r2SCAN predicts that the point defect V_Zr⁰ (site 2 of 2) in Zr₄C₂SbAs [No. 187] (32-site supercell) has a mean outward shift of the defect site's first shell of neighbours of 0.144 Å and a largest shift of a host atom of 0.144 Å. r2SCAN predicts that the point defect Ge_Nb⁰ in NbRu₃Ge₂ [No. 123] (24-site supercell) has a mean outward shift of the defect site's first shell of neighbours of -0.018 Å and a largest shift of a host atom of 0.052 Å.